r2SCAN meta-GGA gives the (001) surface of Y3AgO6 in P-1 (ending in half a plane of Ag over O, from the bulk band edges) an electron affinity (EA) of 4.78 eV.
HSE06 hybrid DFT gives the (010) CuAuF5 surface in P-1 (top layer half a plane of Au, then F, from the bulk band edges) an electron affinity (EA) of 6.05 eV.